Calculated properties

the calcium tin oxide Ca3Sn2O7 (Cmc2_1) was studied in HSE, where its computed Eg^dir equals 4.52 eV, its volumetric mass density equals 5.00 g/cm³ and its formation energy with respect to competing phases equals 22 meV atom⁻¹.
Within HSE, LiSi2N3 (Cmc2_1) is found to have a computed Eg^dir of 6.97 eV.
Ca11(CN2)2N6 (P4_2/mnm) was studied in HSE, where its computed Eg^dir equals 1.63 eV.
Within HSE, AgPN2 (I-42d) is found to have a computed Eg^dir of 4.16 eV.